1. NbGeC<sub>2</sub> [P3m1], biaxial ε<sub>∥</sub> = +2%, (0001) plane: GGA-PBEsol density of electronic states g(E) within roughly 0.4 eV on either side of the Fermi level 0.326 states/eV per atom, energy difference ΔE with respect to the unstrained lattice 10.93 meV per atom, mean biaxial stress (tension positive) 6.778 GPa
2. ZrPd<sub>2</sub>Al [P6<sub>3</sub>/mmc]: PET-OMAD-S (machine-learned potential) E<sub>form</sub> -0.85 eV atom⁻¹